First-principles data

Task: estimate the PBE0-D3(BJ)/SMD//B3LYP-D4 result for Mo–O bond cleavage in MoO₂(OH)-OMoO₂OH (a cluster model of MoO₃) by HF in aqueous solution (without additional explicit water molecules, etchant 1 mol L⁻¹, route in which the metal binds the incoming group first) (remark: this method missed its lab check; the metal has fewer neighbors than in many solids, so may react far more easily than its film; the metal may hold too few waters; ωB97M-V's barriers on metals are below measured ones; forms with a further bridge, which can be much lower, were left out).
Answer: Gibbs energy barrier at 25 °C (largest rise from the reactants or any minimum reached first) 40.9 kJ/mol and log10 of the Eyring rate per bond in s⁻¹ (25 °C, 1 mol/L of etchant) 5.6

Q: What does r²SCAN+rVV10 give for the reaction HCl(g) → HCl(surface, split or whole) on initially bare diamond(100), with symmetric dimers (2×1), after adsorbing 7.9 HCl per nm² (1.01 nm² cell) (remark: this method missed its lab check on metals; r2SCAN+rVV10's magnetism here may be an artefact)?
A: The mean reaction energy (from zero up to this coverage) is -3.28 eV and the mean reaction energy (from 4.0 per nm² up to this coverage) is -3.10 eV.

Task: estimate the RPBE//rev-vdW-DF2 result for the loss of the CH₃NC(CH₃)NCH₂ ligand from Ni(CH₃NC(CH₃)NCH₂)* to give Ni* + CH₃NC(CH₃)NCH₂* on the Al termination of NiAl(100) (remark: the saddle has no imaginary mode on a rigid slab; an earlier saddle may be higher).
Answer: activation barrier from the adsorbed reactant 0.96 eV

Task: estimate the G0W0@ωB97X-D3(BJ)//ωB97X-D3(BJ) result for gaseous YH(NMe2)2 (name: bis(dimethylamido)hydridoyttrium) (remark: not checked against measurements).
Answer: binding energy of occupied level 7 (counted from the highest, with levels of like energy grouped) 14.9 eV, binding energy of occupied level 8 (counted from the highest, with levels of like energy grouped) 15.2 eV, binding energy of occupied level 9 (counted from the highest, with levels of like energy grouped) 15.6 eV, binding energy of occupied level 10 (counted from the highest, with levels of like energy grouped) 19.6 eV, binding energy of occupied level 11 (counted from the highest, with levels of like energy grouped) 22.7 eV and binding energy of occupied level 12 (counted from the highest, with levels of like energy grouped) 26.7 eV

Q: What does r²SCAN give for W on C's site in Si2CN4 (Aea2)?
A: The Bader charge of the W atom (defect charge -4) is 2.19 e.

Task: estimate the HSE06 on r²SCAN geometries result for the F-43m GaP host with silicon incorporated at 3.12% of the phosphorus lattice positions (7.7×10²⁰ cm⁻³) (neutral dopants in a periodic supercell, undoped r2SCAN lattice parameters, without SOC) (remark: this method missed its lab check).
Answer: calculated change in the band gap (undoped host with as many holes in jellium) 0.001 eV, optical effective mass (undoped host with as many holes in jellium) 0.449 m_e and unscreened plasma energy (undoped host with as many holes in jellium) 1.54 eV

Task: estimate the CCSD(T)//ωB97X-D3(BJ) result for the gas-phase dissociation Mo(MeCp)(CO) → Mo(CO) + MeCp (remark: not checked against measurements; some of this molecule's thresholds have a large triples correction; a ground state's spin is unsure).
Answer: bond dissociation energy at 0 K 4.33 eV

Task: estimate the r²SCAN ΔSCF result for the metal atom (of those within 4 Å) whose 1s level changes most at an O vacancy (charge +2) in amorphous In-Ga-Zn oxide (In:Ga:Zn = 1:1:2) (remark: not checked against measurements; a learned potential made the glass; some sites include a lasting rearrangement of the glass).
Answer: scatter (1σ) of the core-level Zn 2p binding-energy shift (over 22 sites where that is Zn) 0.27 eV

Task: estimate the optB88-vdW//rev-vdW-DF2 result for SiBrN(CH₃)₂(ads) → N(CH₃)₂(ads) + SiBr(ads) on C49-TiSi₂(021) (Si termination, a < c < b) (remark: not checked against measurements).
Answer: reaction energy (each species adsorbed separately) -0.35 eV

Q: What does LAK on r²SCAN geometries give for the F-43m AlP host with magnesium incorporated at 3.12% of the aluminum lattice positions (7.6×10²⁰ cm⁻³) (neutral dopants in a periodic supercell, undoped r2SCAN lattice parameters, without SOC) (remark: not checked against measurements)?
A: The number of free holes per dopant is 1.

Q: What does r²SCAN give for an O atom (neighbours Ga at 1.91 Å (which has 4 O), Zn at 2.05 Å (4 O), In at 2.27 Å (5 O), In at 2.32 Å (5 O); 2.73 Å from the defect) at an O vacancy (charge 0; the missing O was bonded to 3 In; nearest metals In at 1.7 Å, In at 1.9 Å, In at 2.0 Å, In at 3.6 Å and Zn at 3.7 Å) in a-In–Ga–Zn–O with cation ratio In:Ga:Zn = 3:1:1 (remark: such values missed their lab check; a learned potential made the glass)?
A: The quadrupole coupling C_Q of ¹⁷O is 3.62 MHz and the field-gradient asymmetry η is 0.53.

Task: estimate the GGA-PBEsol result for wurtzite ZnO with Cd on 25% of the cation sites ((0001) film at 0% biaxial strain, one quasi-random Zn36Cd12O48 cell) (remark: not checked against measurements; the gap is narrow, which makes responses unsure).
Answer: electromechanical coupling kt² 8.3 %